DFT results

According to r2SCAN+rVV10, TiO2 (brookite, 16 f.u.) with Lu-for-Ti substitution (×2) and O vacancy (×1) (lowest-energy configuration found, zero stress, space group P1) (remark: not checked against measurements; the brookite cell's phonons weren't tested) has an average Ti–ligand bond length of 1.926 Å, an effective co-ordination number of titanium of 5.4, an average Lu–ligand bond length of 2.160 Å and an effective co-ordination number of lutetium of 5.9. At the r2SCAN+rVV10 level, α-PbO2-type TiO2 co-doped with 1 P on Ti sites and 1 N on O sites in 8 formula units (lowest-energy configuration found, zero stress, space group P1) (remark: not checked against measurements; the α-PbO2-type cell's phonons weren't tested) shows an average Ti–ligand bond length of 1.930 Å, an effective co-ordination number of titanium of 5.2, an average P–ligand bond length of 1.592 Å and an effective co-ordination number of phosphorus of 3.9. According to r2SCAN+rVV10, rutile TiO2 with 1 Sc for Ti and 1 Sb for Ti in 8 formula units (lowest arrangement found, stress-free, space group C2/m) (remark: not checked against measurements) has an average Ti–ligand bond length of 1.951 Å, a smallest nearest-neighbor distance around Ti of 1.852 Å, an effective co-ordination number of titanium of 5.8, a maximum displacement of titanium atoms from their ideal sites of 0.11 Å, an average Sb–ligand bond length of 1.988 Å and a smallest nearest-neighbor distance around Sb of 1.977 Å. According to r2SCAN+rVV10, Y-doped anatase TiO2 with 2 Y substituting for Ti and 1 oxygen vacancy per 24 formula units (unstressed, most stable arrangement identified, Pm space group) (remark: not checked against measurements) has an average Ti–ligand bond length of 1.938 Å, an effective co-ordination number of titanium of 5.7, an average Y–ligand bond length of 2.192 Å and an effective co-ordination number of yttrium of 5.7. According to r2SCAN+rVV10, anatase-phase TiO2 with 1 Ti replaced by Pb and 2 O replaced by F in a cell of 8 formula units (most stable ordering identified (P-42m), optimized at zero stress) (remark: not checked against measurements) has an average Ti–ligand bond length of 1.922 Å, a smallest nearest-neighbor distance around Ti of 1.822 Å, an effective co-ordination number of titanium of 5.7, a maximum displacement of titanium atoms from their ideal sites of 0.29 Å, an average Pb–ligand bond length of 2.505 Å and a smallest nearest-neighbor distance around Pb of 2.498 Å. At the r2SCAN+rVV10 level, a rutile (110) TiO2/SiO2 SL (2 and 2 cation planes in turn, stress-free, space group Pmma) (remark: not checked against measurements) shows an average Ti–ligand bond length of 1.905 Å, a smallest nearest-neighbor distance around Ti of 1.869 Å, an effective co-ordination number of titanium of 5.9, a maximum displacement of titanium atoms from their ideal sites of 0.10 Å, an average Si–ligand bond length of 1.827 Å and a smallest nearest-neighbor distance around Si of 1.773 Å. At the r2SCAN+rVV10 level, an anatase cell of 8 TiO2 units with zinc replacing 1 of the titanium atoms and 2 H in the interstices (lowest-energy configuration found, zero stress, space group P1) (remark: not checked against measurements) shows an average Ti–ligand bond length of 1.944 Å, a smallest nearest-neighbor distance around Ti of 1.845 Å, an effective co-ordination number of titanium of 5.8, a maximum displacement of titanium atoms from their ideal sites of 0.13 Å, an average Zn–ligand bond length of 2.060 Å and a smallest nearest-neighbor distance around Zn of 2.019 Å. According to r2SCAN+rVV10, rutile TiO2 (C2/m structure, (111) layer retaining 25% of its full misfit strain on RuO2) (remark: not checked against measurements; its symmetry isn't settled) has an average Ti–ligand bond length of 1.952 Å, a smallest nearest-neighbor distance around Ti of 1.921 Å, an effective co-ordination number of titanium of 6, a maximum displacement of titanium atoms from their ideal sites of 0.05 Å and a maximum displacement of oxygen atoms from their ideal sites of 0.01 Å. According to r2SCAN+rVV10, rutile TiO2 with 2 Ti replaced by Ge in a supercell of 8 formula units (single stress-free SQS cell, Cm) (remark: not checked against measurements) has an average Ti–ligand bond length of 1.950 Å, a smallest nearest-neighbor distance around Ti of 1.918 Å, an effective co-ordination number of titanium of 6, a maximum displacement of titanium atoms from their ideal sites of 0.05 Å, an average Ge–ligand bond length of 1.903 Å and a smallest nearest-neighbor distance around Ge of 1.878 Å. According to r2SCAN+rVV10, (Sc, F) co-doped rutile TiO2 with 1 Sc replacing Ti and 1 F replacing O in 16 formula units (lowest-energy arrangement identified, zero stress, space group Cm (No. 8)) (remark: not checked against measurements) has an average Ti–ligand bond length of 1.952 Å, a smallest nearest-neighbor distance around Ti of 1.800 Å, an effective co-ordination number of titanium of 5.9, a maximum displacement of titanium atoms from their ideal sites of 0.20 Å, an average Sc–ligand bond length of 2.054 Å and a smallest nearest-neighbor distance around Sc of 2.028 Å. According to r2SCAN+rVV10, rutile TiO2 with 2 Ga_Ti and 2 Li_i per 8-f.u. cell (lowest-energy configuration found, zero stress, space group C2) (remark: not checked against measurements; functionals give different forms of the rutile cell) has an average Ti–ligand bond length of 1.921 Å, a smallest nearest-neighbor distance around Ti of 1.805 Å, an effective co-ordination number of titanium of 5.2, a maximum displacement of titanium atoms from their ideal sites of 0.43 Å, an average Ga–ligand bond length of 1.931 Å and a smallest nearest-neighbor distance around Ga of 1.871 Å. At the r2SCAN+rVV10 level, TiO2 in the rutile structure with F on 4 of the O sites and 1 Ti site left vacant in 16 formula units (lowest-energy configuration found, zero stress, space group P1) (remark: not checked against measurements) shows an average Ti–ligand bond length of 1.942 Å, a smallest nearest-neighbor distance around Ti of 1.763 Å, an effective co-ordination number of titanium of 5.8, a maximum displacement of titanium atoms from their ideal sites of 0.19 Å, a maximum displacement of oxygen atoms from their ideal sites of 0.13 Å and a maximum displacement of fluorine atoms from their ideal sites of 0.15 Å.